{"formula": "Hf5MgN6", "sg": "C2/m", "xc": "PET-OMAD-S (machine-learned potential)", "remark": "without LO-TO splitting", "highest phonon wavenumber at q = 0 (without LO–TO splitting) [cm^-1]": 570}
{"formula": "RhTa", "sg": "P2/m", "xc": "PET-MAD-S 1.6 (machine-learned potential)", "remark": "without LO-TO splitting", "highest phonon wavenumber at q = 0 (without LO–TO splitting) [cm^-1]": 193}